Computed values

According to scalar-relativistic r2SCAN, a single gas-phase pair of neutral Ca and Re atoms (projectile: Re, target: Ca at rest, energy: lab frame, scattering: classical, potential: repulsive part, state: lowest found) (remark: not checked against measurements) has a nuclear stopping cross section at 565 eV of 682 eV Å², a nuclear stopping cross section at 1694 eV of 1300 eV Å², a nuclear stopping cross section at 5646 eV of 2420 eV Å² and a nuclear stopping cross section at 16938 eV of 3810 eV Å².
At the r2SCAN level, an O atom (of a hydroxyl; neighbours Zn at 2.03 Å (which has 5 O), In at 2.11 Å (6 O), Zn at 2.23 Å (6 O); H at 0.967 Å; 0.97 Å from the defect) at interstitial H (charge +1; as a hydroxyl; nearest metals Zn at 2.4 Å, In at 2.4 Å, Zn at 2.5 Å, Zn at 2.7 Å and Zn at 2.7 Å) in amorphous 1:3:2 indium-gallium-zinc oxide (remark: such values missed their lab check; a learned potential made the glass) shows a C_Q(¹⁷O) of -6.64 MHz and an EFG asymmetry parameter η of 0.73.